| compound | system | functional | remark | initial-state O 1s binding-energy shift (relative to its element's mean in the defect-free film) [eV] | initial-state O 1s binding-energy shift (relative to the same atom without the defect) [eV] |
|---|---|---|---|---|---|
| amorphous InGaZnO4 | O atom (bonded to 1 In and 2 Ga; 3.97 Å from the defect) at interstitial H (charge +1; as a hydroxyl; nearest metals Ga at 2.4 Å, In at 2.5 Å, In at 2.7 Å, In at 2.9 Å and In at 3.0 Å) | r2SCAN | not checked against measurements; a learned potential made the glass; without the cell's charged background, about 0.2 eV higher per unit of positive charge; with the core hole its sign may differ | -0.17 | -0.01 |